- orthorhombic HoRuGe (Pnma): r2SCAN spin polarisation of the current, negative for the minority spin 0.00 %, lowest plasma frequency of any direction 2.18 eV, highest plasma frequency of any direction 3.75 eV, resistivity times mean free path 16.9 10⁻¹⁶ Ω m², resistivity times mean free path, along the best axis 11.8 10⁻¹⁶ Ω m², resistivity times mean free path, along the worst axis 28.4 10⁻¹⁶ Ω m²
- rock-salt bismuth monoselenide: r2SCAN spin polarisation of the current, negative for the minority spin 0.00 %, lowest plasma frequency of any direction 8.70 eV, highest plasma frequency of any direction 8.70 eV, resistivity times mean free path 7.1 10⁻¹⁶ Ω m², resistivity times mean free path, along the best axis 7.1 10⁻¹⁶ Ω m², resistivity times mean free path, along the worst axis 7.1 10⁻¹⁶ Ω m²
- rhombohedral Hf2Te3 (R-3): r2SCAN+rVV10 spin polarisation of the current, negative for the minority spin 0.00 %, root-mean-square Fermi velocity 4.59 10⁵ m/s, lowest plasma frequency of any direction 0.78 eV, resistivity times mean free path 32.0 10⁻¹⁶ Ω m², resistivity times mean free path, along the best axis 22.1 10⁻¹⁶ Ω m², resistivity times mean free path, along the worst axis 300.2 10⁻¹⁶ Ω m²
- hexagonal TiTaN2 (P6_3/mmc): r2SCAN spin polarisation of the current, negative for the minority spin 12 %, lowest plasma frequency of any direction 3.91 eV, highest plasma frequency of any direction 4.85 eV, resistivity times mean free path 11.1 10⁻¹⁶ Ω m², resistivity times mean free path, along the best axis 8.4 10⁻¹⁶ Ω m², resistivity times mean free path, along the worst axis 13.3 10⁻¹⁶ Ω m²
- BeTa4Te4 (Pbam): r2SCAN spin polarisation of the current, negative for the minority spin 0.00 %, lowest plasma frequency of any direction 0.76 eV, highest plasma frequency in r2SCAN 3.48 eV, resistivity times mean free path 38.9 10⁻¹⁶ Ω m², resistivity times mean free path, along the best axis 15.6 10⁻¹⁶ Ω m², resistivity times mean free path, along the worst axis 165.4 10⁻¹⁶ Ω m²
- orthorhombic Sm12Ni27Sb20 (Pmm2): r2SCAN+rVV10 spin polarisation of the current, negative for the minority spin 0.00 %, root-mean-square Fermi velocity 3.19 10⁵ m/s, lowest plasma frequency of any direction 1.72 eV, resistivity times mean free path 23.9 10⁻¹⁶ Ω m², resistivity times mean free path, along the best axis 13.4 10⁻¹⁶ Ω m², resistivity times mean free path, along the worst axis 49.5 10⁻¹⁶ Ω m²
- ScTiPd3 (I4mm): r2SCAN spin polarisation of the current, negative for the minority spin 0.00 %, lowest plasma frequency of any direction 2.24 eV, highest plasma frequency of any direction 4.43 eV, resistivity times mean free path 14.9 10⁻¹⁶ Ω m², resistivity times mean free path, along the best axis 11.4 10⁻¹⁶ Ω m², resistivity times mean free path, along the worst axis 40.1 10⁻¹⁶ Ω m²
- MgCu6Ga6 (Immm): r2SCAN spin polarisation of the current, negative for the minority spin 0.00 %, lowest plasma frequency of any direction 5.34 eV, highest plasma frequency of any direction 5.68 eV, resistivity times mean free path 12.7 10⁻¹⁶ Ω m², resistivity times mean free path, along the best axis 11.9 10⁻¹⁶ Ω m², resistivity times mean free path, along the worst axis 13.4 10⁻¹⁶ Ω m²
- tetragonal In5Bi3 (I4/mcm): r2SCAN+rVV10 spin polarisation of the current, negative for the minority spin 0.00 %, root-mean-square Fermi velocity 5.89 10⁵ m/s, lowest plasma frequency of any direction 3.79 eV, resistivity times mean free path 18.9 10⁻¹⁶ Ω m², resistivity times mean free path, along the best axis 18.3 10⁻¹⁶ Ω m², resistivity times mean free path, along the worst axis 20.0 10⁻¹⁶ Ω m²
- cubic antimony phosphide (Fm-3m): r2SCAN spin polarisation of the current, negative for the minority spin 0.00 %, lowest plasma frequency of any direction 5.69 eV, highest plasma frequency of any direction 5.69 eV, resistivity times mean free path 15.2 10⁻¹⁶ Ω m², resistivity times mean free path, along the best axis 15.2 10⁻¹⁶ Ω m², resistivity times mean free path, along the worst axis 15.2 10⁻¹⁶ Ω m²
- rhombohedral Zr2Se3 (R-3): r2SCAN+rVV10 spin polarisation of the current, negative for the minority spin 0.00 %, root-mean-square Fermi velocity 4.27 10⁵ m/s, lowest plasma frequency of any direction 1.21 eV, resistivity times mean free path 27.8 10⁻¹⁶ Ω m², resistivity times mean free path, along the best axis 20.0 10⁻¹⁶ Ω m², resistivity times mean free path, along the worst axis 126.2 10⁻¹⁶ Ω m²
- rhombohedral AgAl4 (R-3m): r2SCAN spin polarisation of the current, negative for the minority spin 0.00 %, lowest plasma frequency of any direction 8.20 eV, highest plasma frequency of any direction 8.48 eV, resistivity times mean free path 9.1 10⁻¹⁶ Ω m², resistivity times mean free path, along the best axis 8.6 10⁻¹⁶ Ω m², resistivity times mean free path, along the worst axis 9.3 10⁻¹⁶ Ω m²
- rhombohedral Ge3As2 (R-3m): r2SCAN spin polarisation of the current, negative for the minority spin 0.00 %, lowest plasma frequency of any direction 6.09 eV, highest plasma frequency of any direction 6.61 eV, resistivity times mean free path 13.6 10⁻¹⁶ Ω m², resistivity times mean free path, along the best axis 12.6 10⁻¹⁶ Ω m², resistivity times mean free path, along the worst axis 14.1 10⁻¹⁶ Ω m²
- cubic SbTe (Fm-3m): r2SCAN+rVV10 spin polarisation of the current, negative for the minority spin 0.00 %, root-mean-square Fermi velocity 15.17 10⁵ m/s, lowest plasma frequency of any direction 10.52 eV, resistivity times mean free path 6.8 10⁻¹⁶ Ω m², resistivity times mean free path, along the best axis 6.8 10⁻¹⁶ Ω m², resistivity times mean free path, along the worst axis 6.8 10⁻¹⁶ Ω m²
- rhombohedral Pb2SnAs2 (R-3m): r2SCAN spin polarisation of the current, negative for the minority spin 0.00 %, lowest plasma frequency of any direction 3.48 eV, highest plasma frequency of any direction 4.52 eV, resistivity times mean free path 29.5 10⁻¹⁶ Ω m², resistivity times mean free path, along the best axis 23.2 10⁻¹⁶ Ω m², resistivity times mean free path, along the worst axis 34.2 10⁻¹⁶ Ω m²
- trigonal Mo2I (P-3m1): r2SCAN spin polarisation of the current, negative for the minority spin 0.00 %, lowest plasma frequency of any direction 5.51 eV, highest plasma frequency of any direction 7.18 eV, resistivity times mean free path 7.3 10⁻¹⁶ Ω m², resistivity times mean free path, along the best axis 6.5 10⁻¹⁶ Ω m², resistivity times mean free path, along the worst axis 10.0 10⁻¹⁶ Ω m²
- hexagonal Ti5Pt3 (P6_3/mcm): r2SCAN spin polarisation of the current, negative for the minority spin 0.00 %, lowest plasma frequency of any direction 1.76 eV, highest plasma frequency of any direction 2.00 eV, resistivity times mean free path 32.1 10⁻¹⁶ Ω m², resistivity times mean free path, along the best axis 24.5 10⁻¹⁶ Ω m², resistivity times mean free path, along the worst axis 37.9 10⁻¹⁶ Ω m²
- tetragonal palladium silicide (I4/mmm): r2SCAN spin polarisation of the current, negative for the minority spin 0.00 %, lowest plasma frequency of any direction 6.22 eV, highest plasma frequency of any direction 8.59 eV, resistivity times mean free path 9.9 10⁻¹⁶ Ω m², resistivity times mean free path, along the best axis 6.7 10⁻¹⁶ Ω m², resistivity times mean free path, along the worst axis 13.0 10⁻¹⁶ Ω m²
- orthorhombic DyNiAl4 (Cmcm): r2SCAN spin polarisation of the current, negative for the minority spin 0.00 %, lowest plasma frequency of any direction 2.95 eV, highest plasma frequency of any direction 5.18 eV, resistivity times mean free path 16.7 10⁻¹⁶ Ω m², resistivity times mean free path, along the best axis 12.3 10⁻¹⁶ Ω m², resistivity times mean free path, along the worst axis 32.9 10⁻¹⁶ Ω m²
- tetragonal YHf (P4/nmm): r2SCAN+D4 spin polarisation of the current, negative for the minority spin 0.00 %, root-mean-square Fermi velocity 2.82 10⁵ m/s, plasma frequency along a 3.45 eV, plasma frequency along b 3.45 eV, plasma frequency along c 3.32 eV, lowest plasma frequency of any direction 3.32 eV
- IrSb (P63/mmc): r2SCAN spin polarisation of the current, negative for the minority spin 0.00 %, lowest plasma frequency of any direction 6.29 eV, highest plasma frequency of any direction 6.83 eV, resistivity times mean free path 9.9 10⁻¹⁶ Ω m², resistivity times mean free path, along the best axis 9.7 10⁻¹⁶ Ω m², resistivity times mean free path, along the worst axis 10.4 10⁻¹⁶ Ω m²
- tetragonal CsPd2P2 (I4/mmm): r2SCAN spin polarisation of the current, negative for the minority spin 0.00 %, lowest plasma frequency of any direction 1.00 eV, highest plasma frequency of any direction 5.78 eV, resistivity times mean free path 15.4 10⁻¹⁶ Ω m², resistivity times mean free path, along the best axis 10.5 10⁻¹⁶ Ω m², resistivity times mean free path, along the worst axis 325.4 10⁻¹⁶ Ω m²
- tetragonal Sr4Ta3O10 (I4/mmm): r2SCAN spin polarisation of the current, negative for the minority spin 0.00 %, lowest plasma frequency of any direction 1.75 eV, highest plasma frequency of any direction 4.40 eV, resistivity times mean free path 21.1 10⁻¹⁶ Ω m², resistivity times mean free path, along the best axis 16.1 10⁻¹⁶ Ω m², resistivity times mean free path, along the worst axis 56.0 10⁻¹⁶ Ω m²
- hexagonal scandium monotelluride (P6_3/mmc): r2SCAN+rVV10 spin polarisation of the current, negative for the minority spin 0.00 %, root-mean-square Fermi velocity 2.94 10⁵ m/s, lowest plasma frequency of any direction 1.77 eV, resistivity times mean free path 30.5 10⁻¹⁶ Ω m², resistivity times mean free path, along the best axis 26.7 10⁻¹⁶ Ω m², resistivity times mean free path, along the worst axis 42.6 10⁻¹⁶ Ω m²
- hexagonal BeAlB4 (P6/mmm): r2SCAN spin polarisation of the current, negative for the minority spin 0.00 %, lowest plasma frequency of any direction 7.77 eV, highest plasma frequency of any direction 9.62 eV, resistivity times mean free path 10.1 10⁻¹⁶ Ω m², resistivity times mean free path, along the best axis 7.9 10⁻¹⁶ Ω m², resistivity times mean free path, along the worst axis 11.8 10⁻¹⁶ Ω m²
- tetragonal Li7CN2 (P4/mmm): r2SCAN spin polarisation of the current, negative for the minority spin -67 %, lowest plasma frequency of any direction 1.27 eV, highest plasma frequency of any direction 2.94 eV, resistivity times mean free path 42.2 10⁻¹⁶ Ω m², resistivity times mean free path, along the best axis 32.2 10⁻¹⁶ Ω m², resistivity times mean free path, along the worst axis 111.9 10⁻¹⁶ Ω m²
- orthorhombic TaAlSi (Fdd2): r2SCAN spin polarisation of the current, negative for the minority spin 0.00 %, lowest plasma frequency of any direction 4.36 eV, highest plasma frequency of any direction 4.50 eV, resistivity times mean free path 17.0 10⁻¹⁶ Ω m², resistivity times mean free path, along the best axis 16.7 10⁻¹⁶ Ω m², resistivity times mean free path, along the worst axis 17.2 10⁻¹⁶ Ω m²
- Ag3Au2In (R32): r2SCAN spin polarisation of the current, negative for the minority spin 0.00 %, lowest plasma frequency of any direction 7.41 eV, highest plasma frequency of any direction 7.77 eV, resistivity times mean free path 10.7 10⁻¹⁶ Ω m², resistivity times mean free path, along the best axis 10.6 10⁻¹⁶ Ω m², resistivity times mean free path, along the worst axis 10.9 10⁻¹⁶ Ω m²
- rhombohedral Li5Ir4F (R-3m): r2SCAN+rVV10 spin polarisation of the current, negative for the minority spin 0.00 %, root-mean-square Fermi velocity 6.78 10⁵ m/s, lowest plasma frequency of any direction 0.04 eV, resistivity times mean free path 9.1 10⁻¹⁶ Ω m², resistivity times mean free path, along the best axis 6.0 10⁻¹⁶ Ω m², highest plasma frequency of any direction 8.32 eV
- monoclinic Al2CN (Pm): r2SCAN spin polarisation of the current, negative for the minority spin -10 %, lowest plasma frequency of any direction 0.43 eV, highest plasma frequency of any direction 6.11 eV, resistivity times mean free path 28.3 10⁻¹⁶ Ω m², resistivity times mean free path, along the best axis 9.5 10⁻¹⁶ Ω m², root-mean-square Fermi velocity 7.17 10⁵ m/s
- cubic V2TcFe (Fm-3m): r2SCAN spin polarisation of the current, negative for the minority spin -1 %, lowest plasma frequency of any direction 5.19 eV, highest plasma frequency of any direction 5.19 eV, resistivity times mean free path 7.9 10⁻¹⁶ Ω m², resistivity times mean free path, along the best axis 7.9 10⁻¹⁶ Ω m², resistivity times mean free path, along the worst axis 7.9 10⁻¹⁶ Ω m²
- CdIn5S8 (F-43m): r2SCAN+rVV10 spin polarisation of the current, negative for the minority spin 0.00 %, root-mean-square Fermi velocity 5.69 10⁵ m/s, lowest plasma frequency of any direction 2.76 eV, resistivity times mean free path 37.6 10⁻¹⁶ Ω m², resistivity times mean free path, along the best axis 37.6 10⁻¹⁶ Ω m², resistivity times mean free path, along the worst axis 37.6 10⁻¹⁶ Ω m²